Calculated properties

When neutral Vac(O) in a sheet of Tl2O (36 atoms/cell) is calculated with GGA-PBEsol (remark: doubtful: the moment doesn't fit the electron count, so bands are partly filled on this k-mesh), the net spin moment of the cell is 1 μB and the largest spin moment on one atom is 0.026 μB.
When wurtzite ZnS (space group No. 186) is calculated with GGA-PBEsol, the energy of formation is -0.81 eV per atom. Experiment gives ZnS (phase not stated) a formation enthalpy of -206 kJ/mol (298 K).
When Ga3AsPN (space group No. 4) is calculated with GGA-PBEsol (remark: doubtful), the hole mass (harmonic mean over directions) is 0.439 m_e.
When ordered CoGe0.25Si0.75 (space group No. 146) is calculated with GGA-PBE, the lattice constant a is 6.335 Å and the lattice constant c is 7.818 Å.
We ran GGA-PBE on a ZrTi2N3(001) slab (space group No. 71) (13.9 Å slab) and found that its mean distance to the nearest neighbour is 2.113 Å, its distance between the film's outermost nuclei is 12.34 Å and its shortest distance between two atoms is 2.020 Å.
We ran revPBE+D3(BJ) on PbAl2SnO6 (space group No. 146) (remark: doubtful: it includes the strain energy of another functional's geometry) and found that its energy of formation is -2.05 eV per atom.
When TaNbCN (space group No. 156) is calculated with GGA-PBE, the density of states within about 0.4 eV of the Fermi level is 0.555 states/eV per atom.
When Cd(In) in hcp In (space group No. 194) (6.25% Cd-doped) is calculated with GGA-PBEsol, the density of states within about 0.4 eV of the Fermi level is 0.428 states/eV per atom.
We ran MACE-MPA-0 (machine-learned potential) on ordered MgAg2Si0.5Ge0.5Te4 (space group No. 5) and found that its bulk modulus is 35 GPa.
When a fcc Cu(111) slab (10.3 Å slab) is calculated with EAM (force field), the surface energy is 1.24 J/m². Experiment gives Cu (Fm-3m) a mean surface energy of 1.67 J/m².
We ran PET-OMat-S (machine-learned potential) on a HfTiC(010) slab (space group No. 65) (7.6 Å slab) and found that its surface energy is 2.08 J/m².
When Fe(Si) in ordered Ge0.5Si0.5O2 (space group No. 20) (1 out of 4) is calculated with GGA-PBEsol (remark: doubtful), the substitution energy is 6.30 eV.
When the (100) surface of CaZrAl2Pb2 (space group I4mm) (6.4 Å film) is calculated with DFT-LDA, the surface energy is 1.06 J/m².
We ran GGA-PBEsol on a neutral Ge vacancy (site 2 of 2) in Si3CGe2 (space group P3m1) (24-atom cell, from the pure elements) (remark: doubtful) and found that its defect formation energy is 1.69 eV.
We ran HSE06@PBE on an In3P2As(11-20) slab (space group No. 156) (6.4 Å slab) and found that its calculated smallest direct gap is 1.517 eV.
We ran rev-vdW-DF2 on a (001) film of NiGe (about 9 Å thick) (remark: doubtful) and found that its density of states within about 0.2 eV of the Fermi level is 0.491 states/eV per atom.